Calculated properties

| Crystal | System | Theory | Remark | Result |
|---|---|---|---|---|
| formation of [Pt(C<sub>3</sub>H<sub>4</sub>N<sub>2</sub>)(OH)<sub>4</sub>(H<sub>2</sub>O)] and H<sub>2</sub>O from [Pt(OH)<sub>4</sub>(H<sub>2</sub>O)<sub>2</sub>] and C<sub>3</sub>H<sub>4</sub>N<sub>2</sub> in aqueous solution | ligand, in any protonation state: imidazole | ωB97M-V/SMD//B3LYP-D4 with 12 explicit outer waters plus a DLPNO-CCSD(T) correction found without them | not checked against measurements, and ωB97M-V/SMD's mean absolute error on binding constants is 2.5 log units | logarithm of the equilibrium constant (log_10 K) at 25 °C 11.6 |
| the reaction Rh(Cp)* + O* → Rh(cyclo[CCHCHCHCH])* + OH* on Rh(100) | - | optB88-vdW//rev-vdW-DF2 | this method puts whole depositions too far uphill; an adsorbate's ring lies on the surface, and has nearly left its metal | Δ<sub>r</sub>E for separately adsorbed species -0.02 eV |